First-principles data

Crystal & Space group & Case & Functional & Calculated Eg [eV] \\
\hline
triclinic Ba2Sr2Ca3 (010) & P-1 & film thickness 17.0 Å & r2SCAN+SOC & 0.0 \\